Calculations on Se substituting for Cl in YbH2O2Cl [P21/m] (substituted fraction x = 1/4) with r²SCAN yield a cell parameter a of 6.283 angstrom, a unit cell dimension b of 3.577 angstrom, a lattice parameter c of 6.763 angstrom, a mean dopant–neighbour distance over the 3 closest atoms of 2.254 angstrom and a volumetric strain based on volume per atom of 6.564 %. With GGA-PBEsol, we obtain for Ir5Co9 [P3m1] a cell parameter a of 2.615 angstrom and a lattice parameter c of 28.36 angstrom. With r²SCAN, we obtain for Ba2GaAsO [P-1] a cell parameter a of 4.421 angstrom, a unit cell dimension b of 6.619 angstrom and a lattice parameter c of 9.831 angstrom. With r²SCAN, we obtain for LaVNiP2 [I-4m2] a cell parameter a of 3.851 angstrom, a lattice parameter c of 11.73 angstrom, a theoretical density of 5.928 g/cm^3, a mean NN distance of 2.487 angstrom and a separation of the closest pair of atoms of 2.313 angstrom.